crystal & symmetry & system & functional & result & measured \\
\hline
(110)-oriented CuTe surface & Fm-3m, no. 225 & d_slab = 5.7 Å & r2SCAN & work function 4.77 eV & - \\
(11-20)-oriented B2NP surface & R3m, no. 160 & d_slab = 5.8 Å & PET-OMAD-S (machine-learned potential) & surface energy 0.37 J/m2 & - \\
(110)-oriented Si-II surface & - & d_slab = 8.5 Å & LDA & work function 4.82 eV & Si (Fd-3m): work function 4.7 eV (single crystal, (110) face, clean reconstructed surface) \\
ordered Cs0.5Rb0.5H & R-3m, no. 166 & - & HSE06 & computed smallest direct gap 3.382 eV & - \\